r²SCAN+rVV10 shifted to the HSE06 gap run on Mg1 Pa1 Rb2 Se4 [P2/m, monoclinic] finished: computed energy difference ΔE (absorption onset minus band gap) = 0.43 eV, photon energy at which the direct absorption coefficient reaches 10 μm⁻¹ = 4.45 eV, optical absorption coefficient for vertical transitions at a wavelength of 589 nm = 0.073 per μm, ideal solar cell efficiency for a 0.5 μm thick absorber with direct absorption only = 10.7 %
r²SCAN+U run on MgNiSi2O6 [C2/c] finished: separation of the two highest valence bands in the VBM spin channel = 0.00 eV